DFT results

formula, symmetry, system, method, remark, result
A-type lanthanum oxide, -, Y_La–Sr_La complex, HSE06 hybrid DFT, the host may rearrange around Sr_La–Y_La(+1), magnetic moment (q = +1) 2 μB
F6MgRh, "R-3, no. 148", "neutral Vac_F, under fluorine-rich conditions", r2SCAN meta-GGA, -, formation energy without structural relaxation 3.66 eV; change in net magnetisation -1 μB
fergusonite yttrium tantalate, "C2/c, no. 15", Y_Ta, r²SCAN with HSE06 band edges, further charges may be stable, unpaired electron count at charge 0 0.00; unpaired electron count at charge -1 1; unpaired electron count at charge -2 0.00
Al3CuLa, "I4mm, no. 107", "neutral Vac_Al, 2a site (0, 0, 0.59), Al-rich conditions", r2SCAN meta-GGA, -, defect formation energy 1.97 eV